## Co2CuGe2 (P-6m2), (10-10) surface
DFT-r2SCAN results
remark: perhaps lowered by a distortion
surface energy γ: 1.13 J/m²

## orthorhombic Nb2LiO5(100) surface (Cmcm)
DFT-r2SCAN results
surface energy γ: 0.84 J/m²

## triclinic GaAuZnS3(100) surface (P1)
r2SCAN+rVV10 results
remark: may be polar
surface energy γ: 0.61 J/m²

## Fe4Zn (R-3m), (10-11) surface
DFT-r2SCAN results
surface energy γ: 2.24 J/m²